Computed values

Formula; Symmetry; Case; Method; Remark; Average electron effective mass [m_e]
monoclinic BiKSSe; #8; -; GGA-PBEsol; -; 0.20
orthorhombic Mg8SeTe7; #25; ε_[010] = +3%, uniaxial; GGA-PBEsol; -; 0.18
triclinic C6H4F8N2O6; #2; pressurized to 0.5 GPa; r²SCAN+D3(BJ); doubtful; 8.25
tetragonal Cl4I2Rb2Sn; #139; -; GGA-PBEsol; -; 0.36
cubic AsF6LiRb2; #225; uniaxial [001] strain of -3.6%, laterally clamped; r²SCAN; -; 1.36
rhombohedral calcium bismuth iodide (Ca2BiI); #166; -; TASK; -; 0.45
Bi3Se3O2; I4/mmm; -; r²SCAN+D3(BJ); -; 0.19
monoclinic Al2As3B2P; #8; -; GGA-PBEsol; -; 0.28
monoclinic As5B6Sb; #8; under biaxial strain of +2% in the (001) plane; GLLB-SC; -; 0.30
monoclinic tantalum niobium vanadium oxide (TaNb2VO10); #8; pressurized to 8 GPa; MS2; -; 0.66
tetragonal Br2Cl4Rb2Te; #139; ε_[110] = +1.6%, uniaxial; HSE; -; 0.56
orthorhombic beryllium silicon nitride; #33; -; GGA-PBEsol; -; 0.47
monoclinic lead tin magnesium sulfide (Pb3Sn2MgS6); #12; -; HSE; -; 0.17
orthorhombic scandium tantalum vanadium oxide (Sc2TaVO8); #38; -; GGA-PBEsol; doubtful; 1.46
orthorhombic Li3NbS2Se2; #35; -; r²SCAN; -; 1.77
C14H6Br2O2; P-1; -; MGGAC; -; 4.70
orthorhombic tantalum niobium nitride (TaNbN2); #44; under biaxial strain of -1% in the (001) plane; WC; -; 0.43
orthorhombic gold gallium selenide (AuGaSe2); #72; -; DFT-LDA; -; 0.11
HfS2; Pca21; -; r²SCAN; -; 0.82
rhombohedral scandium indium aluminum nitride (Sc2In2AlN5); #166; R-3m configuration, 25% heteroatomic pairs; GGA-PBEsol; -; 0.60
trigonal BaIO6Rh; #149; pressurized to 15 GPa; r²SCAN+rVV10; -; 1.21
orthorhombic barium strontium hafnium sulfide (BaSrHfS4); #65; +1% biaxial (001) strain at constant perpendicular cell length; r²SCAN; doubtful; 0.28
tetragonal lithium sodium aluminum selenide (LiNaAl2Se4); #121; in the LiAgAl2Se4 lattice; DFT-LDA; -; 0.21
Bi2Ge2Se5; -; 2D sheet, strained -0.5% along both in-plane axes; DFT-LDA; -; 0.11
rhombohedral indium gallium aluminum phosphide (In3GaAl3P7); #160; under biaxial strain of -2% in the (0001) plane; GGA-PBEsol; -; 0.35
monoclinic C10H8BrP3O2; #11; -; TASK; -; 2.75
trigonal Cd3STe3Zn; #156; -; r²SCAN; -; 0.12
triclinic C10H10O4S2; #2; pressurized to 8 GPa; HSE06+D3; -; 1.14
trigonal PbSSe3Zn3; #156; in the PbCd3SSe3 lattice; r²SCAN; doubtful; 0.23
trigonal FIrS; #156; -; r²SCAN+D3(BJ); doubtful; 1.25
orthorhombic aluminum indium nitride (Al3In2N5); #71; in the Sc3In2N5 lattice; r²SCAN; -; 0.14
rhombohedral AgBC4N3P; #160; -; GGA-PBEsol; doubtful; 3.24